Computed values

According to HSE06 ΔSCF on r2SCAN+rVV10 geometries, a surface O atom (bonded to Ti; accepting an H bond from N, accepting 2 H bonds from O; 0.2 Å below the adsorbate-free surface's top heavy atom) beside reacted SiMe3(NEt2) (turned into C7H20NSi (with H from the slab, with no bond to the surface)) on hydroxylated anatase TiO₂(001) at a terminal OH coverage of 4.7 nm⁻² (coverage 0.78 per nm²) (remark: its lab check passed, but had no case like this; the real surface's full reconstruction is left out; other products may be lower) has a binding energy Eb of the oxygen 1s level with respect to the vacuum level of the surface without adsorbates (calibrated to one measured line) of 535.28 eV and a ΔBE(O 1s) vs. the substrate peak of -0.47 eV. At the HSE06 ΔSCF on r2SCAN+rVV10 geometries level, an N atom (bonded to 3 C; one of 2 alike) of intact adsorbed 1,3-dimethylimidazol-2-ylidene on amorphous SiO2 with 4.1 F per nm² (coverage 0.69 per nm²) (remark: not checked against measurements; one small patch, and a learned potential made the glass; the surface is metastable, as it has a lower form) shows a core-level N 1s binding-energy shift relative to N bonded to 3 C in gaseous IMe of 1.51 eV. At the rev-vdW-DF2 level, the reaction Ta(CH3O)5(NH3)* → Ta(CH3O)5* + NH3* on N-terminated ε-TaN(10-11) (remark: this method puts whole depositions too far uphill) shows a reaction energy with each species adsorbed separately of -1.29 eV. According to HSE06 on r2SCAN geometries, the O atom (of those within 4 Å) whose 1s level changes most at an O vacancy holding two H (charge 0) in amorphous In-Ga-Zn oxide (In:Ga:Zn = 1:1:4) (remark: such values missed their lab check; a learned potential made the glass; some sites include a lasting rearrangement of the glass) has an average absolute ¹⁷O quadrupole coupling constant C_Q for 6 sites of 2.58 MHz, a minimum magnitude of the ¹⁷O quadrupolar coupling constant C_Q over 6 sites of 2.05 MHz, a largest absolute ¹⁷O quadrupole coupling constant C_Q among 6 sites of 3.33 MHz and a SD (1σ) of abs(C_Q) for ¹⁷O over 6 sites of 0.48 MHz.